Ti at the Σ3 (112)[1-10] symmetric tilt grain boundary (coherent twin) in bcc W (substituting for W, 8.13 solute atoms per nm²) was studied in PBEsol+SOC + Landauer transport (remark: the same calculation in r2SCAN missed its lab check on pure metals' clean boundaries; the solute hardly binds there; the solute's site lies off the boundary plane; the solute changed the boundary's structure; the functionals differ widely on the added resistance; may not be converged), where its ΔRA relative to the clean boundary equals 0.14 fΩ m², its specific resistance (resistance × area) equals 1.33 fΩ m², its average electron reflection coefficient equals 51.1 % and its area-normalised Landauer conductance, G/A equals 0.3829 ×10¹⁵ S/m². Within PBEsol + Landauer transport, Zn solute at the bcc Mo Σ3 (110) twist boundary (on Mo sites, solute coverage 1.19 atoms/nm²) (remark: the same calculation in r2SCAN missed its lab check on pure metals' clean boundaries; may not be converged) is found to have a ΔRA relative to the clean boundary of 0.090 fΩ m², a specific resistance (resistance × area) of 0.831 fΩ m², an average electron reflection coefficient of 49.9 % and an area-normalised Landauer conductance, G/A of 0.6000 ×10¹⁵ S/m². substitutional Ti on the Al site at the Σ5(210)[001] symmetric tilt grain boundary of CsCl-type NiAl (segregant areal density 5.45 nm^-2) was studied in PBEsol + Landauer transport (remark: the same calculation in r2SCAN missed its lab check on pure metals' clean boundaries; may not be converged), where its ΔRA relative to the clean boundary equals 0.389 fΩ m², its specific resistance (resistance × area) equals 1.17 fΩ m², its average electron reflection coefficient equals 54.5 % and its area-normalised Landauer conductance, G/A equals 0.4649 ×10¹⁵ S/m². the Sn-decorated Σ7(321)/[-111] STGB in fcc-Ir (on Ir sites, solute coverage 1.21 atoms/nm²) was studied in PBEsol + Landauer transport (remark: the same calculation in r2SCAN missed its lab check on pure metals' clean boundaries; may not be converged), where its ΔRA relative to the clean boundary equals 0.004 fΩ m², its specific resistance (resistance × area) equals 0.728 fΩ m², its average electron reflection coefficient equals 59.5 % and its area-normalised Landauer conductance, G/A equals 0.8178 ×10¹⁵ S/m². Within PBEsol + Landauer transport, the fcc Cu Σ5(001) twist GB with Sc solute (on Cu sites, solute coverage 3.13 atoms/nm²) (remark: the same calculation in r2SCAN missed its lab check on pure metals' clean boundaries; may not be converged) is found to have a ΔRA relative to the clean boundary of 0.228 fΩ m², a specific resistance (resistance × area) of 0.388 fΩ m², an average electron reflection coefficient of 30.1 % and an area-normalised Landauer conductance, G/A of 0.7757 ×10¹⁵ S/m². Within r2SCAN + Landauer transport, substitutional P on the Al site at the Σ5(210)[001] symmetric tilt grain boundary of CsCl-type RuAl (segregant areal density 2.51 nm^-2) (remark: this method missed its lab check on pure metals' clean boundaries; may not be converged) is found to have a ΔRA relative to the clean boundary of 0.49 fΩ m², a specific resistance (resistance × area) of 2.29 fΩ m², an average electron reflection coefficient of 75.4 % and an area-normalised Landauer conductance, G/A of 0.3288 ×10¹⁵ S/m². Within r2SCAN + Landauer transport, substitutional Mg on Al sites at the θ-CuAl<sub>2</sub> (112)[1-10] symmetric tilt boundary (segregant areal density 1.21 nm^-2) (remark: this method missed its lab check on pure metals' clean boundaries; may include another fault beside the boundary; a lower structure may exist; may not be converged) is found to have a ΔRA relative to the clean boundary of 0.021 fΩ m², a specific resistance (resistance × area) of 0.609 fΩ m², an average electron reflection coefficient of 37.7 % and an area-normalised Landauer conductance, G/A of 0.6195 ×10¹⁵ S/m². O at the Σ3 (112)[1-10] symmetric tilt grain boundary in fcc Al (interstitial, 5.12 solute atoms per nm²) was studied in LAK + Landauer transport (remark: the same calculation in r2SCAN missed its lab check on pure metals' clean boundaries; the solute changed the boundary's structure; may not be converged), where its ΔRA relative to the clean boundary equals 0.255 fΩ m², its specific resistance (resistance × area) equals 0.605 fΩ m², its average electron reflection coefficient equals 45.6 % and its area-normalised Landauer conductance, G/A equals 0.7530 ×10¹⁵ S/m². Within r2SCAN + Landauer transport, Zn at the Σ5 (310)[001] symmetric tilt grain boundary in fcc Rh (substituting for Rh, 1.09 solute atoms per nm²) (remark: this method missed its lab check on pure metals' clean boundaries; may not be converged) is found to have a ΔRA relative to the clean boundary of 0.024 fΩ m², a specific resistance (resistance × area) of 0.549 fΩ m², an average electron reflection coefficient of 56.5 % and an area-normalised Landauer conductance, G/A of 1.029 ×10¹⁵ S/m².